Computed values

With r2SCAN+rVV10 on rev-vdW-DF2 geometries, we obtain for an ordered monolayer of the phosphonic acid C4H11O3P (R-PO(OH)2 → RPO3H* + ½ H2, R = butyl) on bare RuAl(110) surface (remark: not checked against measurements; r2SCAN+rVV10's magnetism here may be an artefact; a small difference, which magnifies errors) a differential reaction energy per molecule from 3.19 to 3.99 molecules/nm² (negative = favorable) of -2.3 eV. With optB88-vdW//rev-vdW-DF2, we obtain for HCl* dissociation to Cl* + H* on Cl-precovered (9.1 nm⁻²) Si-terminated NbSi2(10-12) (1.53 nm² of surface per periodic cell) (remark: the same calculation in rev-vdW-DF2 missed its lab check on clean surfaces' barriers; the surface itself rearranges; the layer rearranges into a lower form than its reference; the layer has a lower arrangement that the search missed; counts from the reactant's rearranged layer; the search may have missed a lower arrangement of the layer; may include a further rebuilding of the surface) an Ea from the adsorbed reactant of 0.93 eV. Calculations on the reaction (O)2Zr(C5H5)(NMe2)* + H2O → (O)2Zr(C5H5)(OH)* + HNMe2 (co-reactant's ligand exchange; following O-H* + ZrCp(NMe2)3 → O-Zr(C5H5)(NMe2)2* + HNMe2 and then O-H* + O-Zr(C5H5)(NMe2)2* → (O)2Zr(C5H5)(NMe2)* + HNMe2; the grafted Zr is bonded to two O of the surface) on a-SiO2 surface with an areal OH density of 4.1 × 10¹⁴ cm⁻² (calculated in a cell of 1.45 square nanometers) with transition-state theory on HSE06-D3(BJ)//r2SCAN+rVV10 with a ωB97M-V cluster correction (remark: r2SCAN+rVV10 missed its lab check on barriers; a higher saddle may lie on the way; one patch of a glass that a learned potential made; the reference surface relaxed to a lower form) yield a log10 of the rate constant (s⁻¹) for reaction from the adsorbed state at 300 °C of 6.1 and a log10 of the rate constant (s⁻¹) for reaction from the adsorbed state at 400 °C of 6.8. Calculations on F trapped at a vacancy of N in TiTaN2 (I41/amd) (F next to 3 Ta and 3 Ti and 12 N) with r2SCAN meta-GGA (remark: the real crystal is probably full of vacancies, unlike this ideal one) yield a q_Bader(F) of -0.90 e and a F Bader volume of 10.3 Å³. Calculations on an In atom (with a share of the trapped electrons; neighbours O at 2.10, 2.10 and 2.14 Å; nearest metal Ga at 2.54 Å; 4.96 Å from the defect) at interstitial H (charge -1; as a hydroxyl; nearest metals Ga at 2.4 Å, Ga at 2.4 Å, Ga at 2.5 Å, In at 2.6 Å and Ga at 3.1 Å) in amorphous In-Ga oxide (In:Ga = 1:2) with r2SCAN meta-GGA (remark: such values missed their lab check, which had only other elements; a learned potential made the glass; metals trap two of the electrons, and in HSE06 such forms are almost never as stable as charge +1; includes a lasting rearrangement of the glass) yield a ¹¹⁵In nuclear quadrupole coupling constant (C_Q) of -315 MHz and a ηQ of 0.77. Calculations on adsorbed SiHI2 on Si-terminated Mo3Si(110) carrying 8.9 pre-adsorbed Cl per nm² (1.35 nm² of surface per periodic cell) with optB88-vdW//rev-vdW-DF2 (remark: the same calculation in rev-vdW-DF2 missed its lab check on clean surfaces; the surface itself rearranges; an adsorbed state may be short-lived) yield a coverage-induced change in adsorption energy from the clean surface (positive if weaker) of 2.46 eV. With r2SCAN meta-GGA, we obtain for the Ni_Ta defect in tantalum(III) nitride (No. 189) (lowest-energy inequivalent site, rich limits bounded by the elemental phases or spontaneous vacancy formation, competing compounds not considered) (remark: not checked against measurements; may not be converged with the cell's size) a heat of solution of bulk nickel at the Ta-rich limit of 3.23 eV and a heat of solution of bulk nickel at the N-rich limit of 0.53 eV. Calculations on a Zn atom (bonded to 4 O at 1.99 to 2.05 Å) in Ga-Zn-O in the amorphous phase (Ga:Zn at. ratio 1:5) (quenched sample no. 7, free of defects) with r2SCAN meta-GGA (remark: such values missed their lab check; a learned potential made the glass) yield a C_Q(⁶⁷Zn) of 29.7 MHz and a ηQ of 0.49. With r2SCAN+rVV10, we obtain for MeOH adsorbed on AlN(0001), with OH on three in four of the top Al atoms and H2O on the rest (coverage 1.00 per nm², intact) (remark: the slab has an unscreened polarization field; the surface is metastable, as it has a lower form) an E_def(surface) of 0.57 eV, an energy cost of distorting the adsorbate from its free geometry to its adsorbed geometry of 0.09 eV, an interaction energy between the distorted adsorbate and distorted surface of -1.46 eV, a nonlocal dispersion contribution to the adsorption energy of -0.15 eV, a ΔZPE of adsorption of 0.06 eV and a maximum adsorbate vibrational wavenumber (harmonic approximation) of 3108 cm⁻¹. With LAK on r2SCAN geometries, we obtain for an O atom (neighbours Zn at 1.95 Å (which has 4 O), In at 2.06 Å (5 O), In at 2.11 Å (6 O), Zn at 2.25 Å (4 O); 2.61 Å from the defect) at an O vacancy with one H 2.1 Å away (charge -1; as H on metal; the missing O was bonded to 2 In and 2 Zn; the metals nearest to the vacant site are Zn at 1.7 Å, In at 2.0 Å, Zn at 2.3 Å, In at 2.6 Å and Zn at 2.6 Å) in In-Zn-O in the amorphous phase (In:Zn at. ratio 1:3) (remark: such values missed their lab check; a learned potential made the glass; it may ionize in a larger cell; metals trap two of the electrons, and in HSE06 such forms are almost never as stable as charge +1) a C_Q (e²qQ/h) of ¹⁷O of -1.96 MHz and a ηQ of 0.64. With r2SCAN meta-GGA, we obtain for substitutional antimony on an titanium site in a-TiN (unweighted average over sites) (remark: not checked against measurements; a learned potential made the glass; sites were chosen for an easy hop of the host's atom) an Em into a neighbouring V_Ti of 0.48 eV. With harmonic transition-state theory on rev-vdW-DF2, we obtain for the reaction Ni(iPr-amd)2* → Ni(CH3CH(CH3)NC(CH2)NCH(CH3)CH3)(iPr-amd)* + H* on Ni/Si-terminated NiSi(111) precovered with 1.3 N(CH3)2 per nm² (1.54 nm² cell, iPr-amd: N,N'-diisopropylacetamidinate) (remark: this method missed its lab check on clean surfaces' barriers; may be too fast, as any rise to the separated fragments isn't counted) a log10 of the unblocked reaction probability per gas-surface encounter at 300 °C (no blocking by the layer) of 0.0. Calculations on two GaSe-type Ga2SeTe layers, Te-Ga-Ga-Se (from the bottom) on Se-Ga-Ga-Te (from the bottom), AbbA BaaB stacked (atomic planes listed from the bottom, A/B/C for anions and a/b/c for cations) with optB86b-vdW (remark: not checked against measurements) yield an Ev vs. top-surface vacuum level of -5.532 eV and a CB edge position vs. top vacuum level of -4.525 eV. With PBEsol with a finer k-mesh on r2SCAN+rVV10 geometries, we obtain for a shorted capacitor of polar (Pca21) ZrO2 (001) between Mo(110) electrodes (8 cation planes thick, bcc Mo strained to fit the film, abrupt single-domain model, polarization counted from cubic fluorite, with 1/2 O added and 1/2 H added for each outermost cation at its top interface) (remark: not checked against measurements) a [E(P↑) − E(P↓)]/A of -0.14 J/m2. With r2SCAN meta-GGA, we obtain for a Zn atom (bonded to 4 O; 2.78 Å from the defect) at an O vacancy holding two H (charge +2; as one H on metal and a hydroxyl; the missing O was bonded to 2 In and 1 Zn; nearest metals In at 1.8 Å, Zn at 2.5 Å, Zn at 2.7 Å, In at 2.8 Å and Zn at 3.2 Å) in non-crystalline In–Ga–Zn oxide with [In]:[Ga]:[Zn] = 2:1:2 (remark: not checked against measurements; a learned potential made the glass; the structure isn't a minimum in HSE06; includes a lasting rearrangement of the glass; without the cell's charged background, about 0.2 eV higher per unit of positive charge; with the core hole its sign may differ) a Zn 1s binding energy shift in the initial-state approximation, relative to the Zn mean in the pristine film of 0.35 eV and an initial-state Zn 1s core-level shift (CLS) from the same atom's binding energy in the pristine structure of 0.21 eV. Calculations on the Ni_Zr defect in monoclinic zirconium oxide (total spin moment of 2 μB in the +2 charge state and 1 μB in the +1 charge state, with a metastable structure in the +2 charge state) with HSE06 hybrid DFT (remark: the same atoms are lower as another defect; the host itself traps this carrier about as well) yield a (1+/2+) level relative to the valence band maximum of 0.27 eV and a (1+/2+) level's depth below the conduction band minimum of 5.02 eV.